Computed values

Task: estimate the r2SCAN+U result for Cs3Cu4Hg(SO4)8 (P1, no. 1).
Answer: shear modulus 18 GPa and Young's modulus 47 GPa

Task: estimate the DFT-r2SCAN result for the (001) surface of ScNiB2 (Pnma) (no spin).
Answer: surface energy 2.02 J/m²

Q: What does the study of adsorption in HSE06 (starting from r2SCAN's structures) give for the (21-34) La3YO6 surface (R-3, no. 148)?
A: The adsorption energy of OH by HSE06 is 1.33 eV.

Task: estimate the DFT-r2SCAN result for MnFe2Ga3 (P4/mmm, no. 123).
Answer: shear modulus 67 GPa and Young's modulus 170 GPa

Task: estimate the r2SCANh result for BaCoTeO6 (P312, no. 149) (remark: the magnetic order is undecided).
Answer: largest atomic moment 0.86 μB, magnetisation 0.00 T and lead of parallel spins over the best other order -1 meV per magnetic atom

Task: estimate the DFT-r2SCAN result for Co3Si (P63/mmc, no. 194) (spin polarisation off).
Answer: energy of formation -0.07 eV per atom

Task: estimate the r2SCAN+rVV10 result for CaIn2I8 (C2/m, no. 12).
Answer: density 4.49 g/cm³, energy above competing phases 30 meV/atom and cohesive energy 2.66 eV/atom

Task: estimate the the study of adsorption in HSE06 (starting from r2SCAN's structures) result for the (02-21) Hf2MoAl3 surface (R-3m, no. 166).
Answer: adsorption energy of OH by HSE06 -1.87 eV, adsorption energy of Cl by HSE06 -2.43 eV and adsorption energy of Cl less that of OH by HSE06 -0.56 eV

Task: estimate the DFT-r2SCAN result for Dy2Zr2N3 (C2/m, no. 12).
Answer: volume 15.4 Å³ per atom

Q: What does r2SCAN+rVV10 give for Dy5SnSe4 (I4/m, no. 87)?
A: The bulk modulus is 82 GPa.

Q: What does DFT-r2SCAN give for a dilute Br dopant in Zr5NbC6 (C2/m, no. 12)?
A: The heat of solution of Br on C's site is 1.66 eV, the heat of solution of Br on C's site at saturation is 3.61 eV and the change of volume by one atom of Br on C's site is 15.1 Å³.

Q: What does DFT-r2SCAN give for the (010) Ta3AlC surface (Cmcm, no. 63)?
A: The work function is 4.32 eV.

Q: What does DFT-HSE06 give for SrBi2O6 (P-31m, no. 162)?
A: The computed least direct gap is 2.94 eV and the computed band gap with spin-orbit coupling is 2.83 eV.
Measurements on it find an optical gap of 2.0 eV (diffuse reflectance).

Q: What does DFT-r2SCAN give for La3SnO6 (R-3, no. 148)?
A: The density is 5.99 g/cm³, the energy above competing phases is 104 meV/atom and the cohesive energy is 6.34 eV/atom.

Q: What does an optimally tuned hybrid (PBE-based) give for Rb3Y(BO3)2 (P-3m1, no. 164)?
A: The tuned share of exact exchange at short range is 31.9 % and the spread of the Wannier function that it's tuned on is 2.11 Å².

Q: What does DFT-r2SCAN give for ScMg2Au3 (P-3m1)?
A: The volume is 18.1 Å³ per atom.